DFT results

Compound	Symmetry	System	Method	Result
Al5PAs3Sb	#160	-	LAK	electron effective mass m* 0.37 mₑ
Au2Cu	P-3m1	(0001) surface, 19.9 Å film	GGA-PBE	work function Φ 4.85 eV